Task: estimate the r²SCAN+rVV10+SOC result for TaW3 [P4/nmm].
Answer: formation energy per atom -0.09 eV/atom

Q: What does HSE06 give for Mg6Ga2N [Fm-3m]?
A: The atomic volume is 17.8 A^3/atom.